DFT results

Y- and V-codoped o-Hf0.5Zr0.5O2 (Pca2₁), Y at 9.38% and V at 9.38% of the cation sublattice, zero external stress, single Hf13Zr13Y3V3O64 SQS cell, concerted ferroelectric switching by O migration across the cation layers via Pbcm by DFT-PBEsol (remark: the same calculation in r2SCAN+rVV10 missed its lab check; the polar phase is strongly distorted; real films switch at far lower fields) => intrinsic coercive field from the maximum slope of the switching path, forward 13.4 MV/cm, intrinsic coercive field from the maximum slope of the switching path, backward 8.2 MV/cm
surface-fluorinated monoclinic HfO2(-111) (F coverage: 18.3 atoms/nm²), ligand transfer F* + SnCl4 → Cl* + SnFCl3, which hands Cl to a top Hf atom (originally bonded to 5 F and 3 O), A = 1.31 nm² per surface cell by r²SCAN+rVV10 (remark: this method missed its lab check on barriers; a higher saddle may lie on the way; a lower path may exist; a more strongly bound state lies off this path; the saddle may be that of another motion; the starting site has a lower form; the surface is metastable, as it has a lower form) => highest overall barrier between any state and a later state, with the desorption step counted 1.30 eV
subsurface B interstitial in Ir(100), B coverage of 1.7 atoms/nm², most favorable site at most 2.15 Å beneath the surface by r²SCAN+rVV10 on rescaled rev-vdW-DF2 geometries (remark: the same calculation in rev-vdW-DF2 missed its lab check on pure metals; the real surface reconstructs, unlike this one; a host atom moved far off its site) => energy of absorption per B atom from BH3 gas with release of 3/2 H2 gas (negative if exothermic) -0.47 eV, energy referenced to boron adsorbed on the surface 2.17 eV
zinc-blende gallium phosphide (F-43m, #216), interstitial hydrogen atom next to a missing phosphorus atom (H_i–v_P), charge -1, spin 1/2, about Cs symmetry, nucleus: Ga with 4 P at 2.36 to 2.37 Å, 3.96 Å from the atom with the most spin, mean of 2 alike by DFT-HSE06 => Voronoi spin population of the atom 0.020 electrons, Ns↑ − Ns↓ in the atom's PAW sphere 0.006 electrons, integrated p spin density inside the atomic PAW sphere 0.009 electrons, integrated d spin density inside the atomic PAW sphere 0.004 electrons
V_O close to the interface in SiO2/Si(001) model 3, 5.6 Å from interface 1 in a-SiO2, coordinated by 2 Si by DFT-HSE06 (remark: one site in one model; one charge is only metastable; includes a wider rearrangement of the stack; not converged with the cell's size; this method missed its lab check; includes rebonding) => 1D configuration coordinate offset ΔQ, charge states +2/+1 23.5 amu^½ Å
hydroxylated (101) face of α-cristobalite SiO2 with 4.9 OH nm⁻² present as single silanols, band of the Si-O stretch of O bonded to Hf and Si (mixed with the Hf-O stretch of O bonded to Hf and Si; one mode per cell) at the reacting site before the step O-HfI3* + H2S → O-HfI2(SH)* + HI (earlier: HfI4 binds at O-H and loses I as HI), A_cell = 1.6 nm² by DFT-PBEsol => average length of the bonds undergoing the stretching vibration 1.632 Å
conversion of aqueous [Ce(C2H6O7P2)(H2O)7]²⁺ to [Ce(C2H6O7P2)(OH)(H2O)5]⁺ and H⁺ accompanied by loss of one H2O, ligand, in any protonation state: 1-hydroxyethane-1,1-diphosphonate by r²SCAN-D4/SMD//B3LYP-D4 with 12 explicit outer waters (remark: the same calculation in ωB97M-V/SMD missed its lab check; the method's mean absolute error on like measurements is 2.6 log units) => pKa (25 °C) 2.6
pristine TiN(100), one impact of a neutral 25 eV Cl atom, incident along the normal, aimed at a point 0.1 Å from the highest Ti atom, on a line that passes 0.10 Å from Ti 0.2 Å below the top and 0.10 Å from N 2.2 Å below the top, slab at 0 K, at the moment of the greatest force on the projectile by r²SCAN molecular dynamics (remark: one trajectory, not a mean) => force acting on the projectile 72.8 eV/Å, distance between the projectile and the nearest Ti atom 1.40 Å, depth of the impinging particle referenced to the topmost atom of the host (positive downwards) -1.16 Å, projectile KE 2.55 eV
clean Al(111), band of the Al-C stretch of C bonded to Al and O (one mode per cell) at the reacting site after the step Mo(CO)6 → Mo(CO)5* + CO*, A_cell = 1.1 nm² by DFT-PBEsol (remark: such values missed their lab check in r2SCAN+rVV10; the product may have lower forms) => vibrational frequency in the harmonic approximation 409 cm^-1
bare GaN(10-10), band of the antisymmetric Si-C stretch of CH3 bonded to Si (mixed with the rock of CH3 bonded to Si; the higher in wavenumber of 2 such; 2 modes per cell) at the reacting site after the step SiMe3(NMe2) → SiMe3* + NMe2*, 1.0 nm² cell by DFT-PBEsol (remark: not checked against measurements; the product may have lower forms; rough, from few k-points) => infrared intensity per cell, sum of the two in-plane polarizations 190 km/mol
amorphous Si3N4 with one added Fe atom, charge state +1, EF at midgap, averaged over the lowest-energy site of each cell by r²SCAN+rVV10 on r²SCAN geometries (remark: not checked against measurements; a learned potential made the glass; the guest binds to a flaw of the glass in some cells) => E_sol (ref. bulk Fe) 1.50 eV, dissolution energy with respect to a free Fe atom -3.39 eV
amorphous Al2O3/amorphous InGaZn4O7 heterostructure, O vacancy (charge +2; 1.0 Å into the amorphous InGaZn4O7 from the interface; nearest its centre are Zn at 2.1 Å, O at 2.6 Å and O at 2.8 Å) in a stack by PBEsol on HSE06 geometries (remark: atoms' shifts narrowly missed their lab check; one small model of the interface; includes a wider rearrangement of the stack) => defect-induced Zn 2p BE shift in the initial-state approximation (one atom, 2.1 Å from the defect center) 0.90 eV, defect-induced O 1s BE shift in the initial-state approximation (one atom, 2.6 Å from the defect center) 0.99 eV, defect-induced O 1s BE shift in the initial-state approximation (one atom, 2.8 Å from the defect center) 0.59 eV, defect-induced O 1s XPS binding energy shift in the initial-state approximation for the one atom of the lower-valued of 2 types located 2.9 Å from the center of the defect -0.04 eV, initial-state contribution to the defect-induced O 1s binding-energy shift ΔEB of an individual atom 2.9 Å from the defect center (algebraically higher of 2 distinct shifts at that distance) 0.13 eV, defect-induced Ga 2p BE shift in the initial-state approximation (one atom, 3.0 Å from the defect center) 0.04 eV